First-principles data

| compound | system | functional | remark | result |
|---|---|---|---|---|
| gas-phase reaction between PtCl2(CO)2 and GeH2 yielding the insertion product Pt(GeH2Cl)Cl(CO)2 | - | PW6B95-D3(BJ)//ωB97X-D3(BJ) | the same calculation in ωB97M-V missed its lab check on transition metals' reaction enthalpies | enthalpy change of the reaction at 298 K -264.8 kJ/mol |
| gas-phase reaction of SnCl2 with CH3C(O)OH giving Sn(CH3C(O)O)Cl and HCl | - | PBE0-D3(BJ)//ωB97X-D3(BJ) | - | enthalpy change of the reaction at 298 K 0.3 kJ/mol |
| MoF6 + Ga(CH3)3 → Mo(CH3)F5 + Ga(CH3)2F (gas-phase ligand exchange) | - | CCSD(T)//ωB97X-D3(BJ) | not checked against measurements | enthalpy change of the reaction at 298 K -13.9 kJ/mol |
| gas-phase proton-transfer reaction Nb(NH2)Cl4 + NH3 → Nb(NH2)2Cl3 + HCl | - | PW6B95-D3(BJ)//ωB97X-D3(BJ) | the same calculation in ωB97M-V missed its lab check on transition metals' reaction enthalpies | enthalpy change of the reaction at 298 K 49.8 kJ/mol |
| the gas-phase protolysis MoO2Cl2 + CH3CH2OH → MoO2(CH3CH2O)Cl + HCl | - | PBE0-D3(BJ)//ωB97X-D3(BJ) | the same calculation in ωB97M-V missed its lab check on transition metals' reaction enthalpies | enthalpy change of the reaction at 298 K 2.0 kJ/mol |
| AlH(CH3)2 + SiH(CH3)3 → AlH2(CH3) + Si(CH3)4 (gas-phase ligand exchange) | - | r2SCAN-D4//ωB97X-D3(BJ) | not checked against measurements | enthalpy change of the reaction at 298 K -0.4 kJ/mol |
| gas-phase abstraction WH2Cp2 + CF3 → WHCp2 + CHF3 | - | ωB97M-V//ωB97X-D3(BJ) | this method missed its lab check on transition metals' reaction enthalpies; strong spin-orbit coupling is left out | enthalpy change of the reaction at 298 K -142.4 kJ/mol; ΔG of reaction at 100 °C and 1 bar -144.1 kJ/mol; ΔG of reaction at 200 °C and 1 bar -144.2 kJ/mol; ΔG of reaction at 300 °C and 1 bar -144.2 kJ/mol; ΔG of reaction at 400 °C and 1 bar -144.1 kJ/mol |
| gas-phase reaction between B(CH3)3 and SiF2 yielding the insertion product CH3B(CH3)SiF2CH3 | - | PW6B95-D3(BJ)//ωB97X-D3(BJ) | - | enthalpy change of the reaction at 298 K -113.9 kJ/mol |
| gas-phase reaction between Al(C2H5)3 and atomic Br yielding Al(C2H4)(C2H5)2 and HBr by abstraction | - | ωB97M-V//ωB97X-D3(BJ) | - | enthalpy change of the reaction at 298 K 1.5 kJ/mol; ΔG of reaction at 100 °C and 1 bar -6.0 kJ/mol; ΔG of reaction at 200 °C and 1 bar -9.0 kJ/mol; ΔG of reaction at 300 °C and 1 bar -12.2 kJ/mol; ΔG of reaction at 400 °C and 1 bar -15.5 kJ/mol |
| gas-phase proton-transfer reaction TaBr5 + H2O2 → Ta(OOH)Br4 + HBr | - | CCSD(T)//ωB97X-D3(BJ) | the same calculation in ωB97M-V missed its lab check on transition metals' reaction enthalpies | enthalpy change of the reaction at 298 K -27.9 kJ/mol |
| gas-phase proton-transfer reaction Ta(CH3)3Cl2 + HI → Ta(CH3)2Cl2I + CH4 | - | ωB97M-V//ωB97X-D3(BJ) | this method missed its lab check on transition metals' reaction enthalpies | enthalpy change of the reaction at 298 K -133.3 kJ/mol; ΔG of reaction at 100 °C and 1 bar -130.1 kJ/mol; ΔG of reaction at 200 °C and 1 bar -129.2 kJ/mol; ΔG of reaction at 300 °C and 1 bar -128.0 kJ/mol; ΔG of reaction at 400 °C and 1 bar -126.6 kJ/mol |
| gas-phase proton-transfer reaction Hf(CH3O)3(OH) + H2O → Hf(CH3O)2(OH)2 + CH3OH | - | CCSD(T)//ωB97X-D3(BJ) | the same calculation in ωB97M-V missed its lab check on transition metals' reaction enthalpies | enthalpy change of the reaction at 298 K 10.7 kJ/mol |
| ligand exchange Sc(N(CH3)2)3(g) + SiH2Cl2(g) → Sc(N(CH3)2)2Cl(g) + SiH2ClN(CH3)2(g) | - | PBE0-D3(BJ)//ωB97X-D3(BJ) | not checked against measurements | enthalpy change of the reaction at 298 K -107.4 kJ/mol |
| gas-phase reaction between AlH(CH3)2 and atomic Br yielding Al(CH3)2 and HBr by abstraction | - | ωB97M-V//ωB97X-D3(BJ) | - | enthalpy change of the reaction at 298 K 5.3 kJ/mol; ΔG of reaction at 100 °C and 1 bar -1.3 kJ/mol; ΔG of reaction at 200 °C and 1 bar -3.2 kJ/mol; ΔG of reaction at 300 °C and 1 bar -5.0 kJ/mol; ΔG of reaction at 400 °C and 1 bar -6.7 kJ/mol |
| gas-phase proton-transfer reaction ReF6 + HCOOH → Re(HCOO)F5 + HF | - | ωB97M-V//ωB97X-D3(BJ) | this method missed its lab check on transition metals' reaction enthalpies; strong spin-orbit coupling is left out | enthalpy change of the reaction at 298 K 24.1 kJ/mol; ΔG of reaction at 100 °C and 1 bar 38.7 kJ/mol; ΔG of reaction at 200 °C and 1 bar 42.2 kJ/mol; ΔG of reaction at 300 °C and 1 bar 45.5 kJ/mol; ΔG of reaction at 400 °C and 1 bar 48.7 kJ/mol |
| SiF3CH2CH3 + Zn(C2H5)2 → SiF2(CH2CH3)2 + Zn(C2H5)F (gas-phase ligand exchange) | - | r2SCAN-D4//ωB97X-D3(BJ) | not checked against measurements | enthalpy change of the reaction at 298 K 32.6 kJ/mol |
| gas-phase proton-transfer reaction SiH2I2 + CH3CH2OH → SiH2IOCH2CH3 + HI | - | PW6B95-D3(BJ)//ωB97X-D3(BJ) | - | enthalpy change of the reaction at 298 K -25.7 kJ/mol |
| vapor-phase oxidative addition Ir(Me-amd)(CO)2 + Si2H6 ⟶ Ir(Me-amd)(SiH3)2(CO)2 | Me-amd: N,N'-dimethylacetamidinate | r2SCAN-D4//ωB97X-D3(BJ) | the same calculation in ωB97M-V missed its lab check on transition metals' reaction enthalpies | enthalpy change of the reaction at 298 K -92.5 kJ/mol |
| Rh(acac)(cod) + SiHCl3 → Rh(SiCl3)(cod) + Hacac (gas phase) | Hacac: acetylacetone (enol), acac: acetylacetonate, cod: 1,5-cyclooctadiene | PW6B95-D3(BJ)//ωB97X-D3(BJ) | not checked against measurements; an atom bridges the metal and another atom in the product | enthalpy change of the reaction at 298 K 72.1 kJ/mol |
| the gas-phase insertion TaI5 + GeH2 → Ta(GeH2I)I4 | - | ωB97M-V//ωB97X-D3(BJ) | this method missed its lab check on transition metals' reaction enthalpies; the bond is only partly broken in the product | enthalpy change of the reaction at 298 K -181.8 kJ/mol; ΔG of reaction at 100 °C and 1 bar -120.4 kJ/mol; ΔG of reaction at 200 °C and 1 bar -103.6 kJ/mol; ΔG of reaction at 300 °C and 1 bar -87.0 kJ/mol; ΔG of reaction at 400 °C and 1 bar -70.4 kJ/mol |
| gas-phase reaction Pt(CH3)2(cod) + SiH2I2 → Pt(CH3)I(cod) + SiH2ICH3 | cod: 1,5-cyclooctadiene | PW6B95-D3(BJ)//ωB97X-D3(BJ) | not checked against measurements | enthalpy change of the reaction at 298 K -85.5 kJ/mol |
| gas-phase reaction between RhCl(CO)2 and GeH2 yielding the insertion product Rh(GeH2Cl)(CO)2 | - | r2SCAN-D4//ωB97X-D3(BJ) | the same calculation in ωB97M-V missed its lab check on transition metals' reaction enthalpies; the bond is only partly broken in the product | enthalpy change of the reaction at 298 K -257.1 kJ/mol |
| vapor-phase conversion of TaI5 to Ta(N(CH3)2)I4 by protonolysis with HN(CH3)2 (byproduct HI) | - | ωB97M-V//ωB97X-D3(BJ) | this method missed its lab check on transition metals' reaction enthalpies | enthalpy change of the reaction at 298 K -22.9 kJ/mol; ΔG of reaction at 100 °C and 1 bar -20.4 kJ/mol; ΔG of reaction at 200 °C and 1 bar -19.8 kJ/mol; ΔG of reaction at 300 °C and 1 bar -19.4 kJ/mol; ΔG of reaction at 400 °C and 1 bar -19.0 kJ/mol |
| the gas-phase protolysis MoF6 + CH3C(O)OH → Mo(CH3C(O)O)F5 + HF | - | PBE0-D3(BJ)//ωB97X-D3(BJ) | the same calculation in ωB97M-V missed its lab check on transition metals' reaction enthalpies | enthalpy change of the reaction at 298 K 27.6 kJ/mol |